DFT results

Compound & Case & Functional & Remark & -1/-2 CTL relative to the In0.5Ga0.5As VBM [eV] \\
\hline
interstitial O near the interface of Al2O3 on cation-terminated In0.5Ga0.5As(001) & 0.7 Å into the In0.5Ga0.5As from interface 2, the lower cation-terminated (001) face of In0.5Ga0.5As against Al2O3, bonded to 1 Al + 1 Ga + 1 In at charge 0, bonded to 1 Al + 1 Ga at charge -2 & r2SCAN & one site in one model; a metastable level in HSE06; the defect moves or rebonds away from this site; not converged with the cell's size; the same calculation in HSE06 missed its lab check & 0.01 \\